At the HSE06 level, Sc<sub>2</sub>Pd<sub>2</sub>Sn in P4/mbm shows a formation energy of -1.04 eV per atom.

According to rev-vdW-DF2, PbSn2HgTe4 in P2/m (remark: doubtful: it includes the strain energy of another functional's geometry) has a formation energy of -0.24 eV per atom.

According to WC, α-SrSiO<sub>3</sub> (remark: doubtful: it includes the strain energy of another functional's geometry) has a formation energy of -3.22 eV per atom. In the lab, SrSiO3 (C2/c) shows a formation enthalpy of -371.2 kcal/mol (single crystal, 298 K).

At the MACE-MPA-0 (machine-learned potential) level, ZrAg<sub>4</sub> in I4/m shows a formation energy of -0.02 eV per atom.

According to vdW-DF3-opt2, Sc<sub>3</sub>Zr<sub>2</sub>N<sub>4</sub> in R-3m (remark: doubtful: it includes the strain energy of another functional's geometry) has a formation energy of -1.90 eV per atom.

According to PBEsol, Hg8SeS3Te4 in C2 has a formation energy of -0.15 eV per atom.

At the BEEF-vdW level, a nanosheet of RuInI<sub>6</sub> in C2 (1-layer slab) (remark: doubtful: it includes the strain energy of another functional's geometry) shows a formation energy of -0.44 eV per atom.

According to SevenNet-0 (machine-learned potential), Ba<sub>3</sub>Cd<sub>4</sub>Au<sub>4</sub> in Immm has a formation energy of -0.58 eV per atom.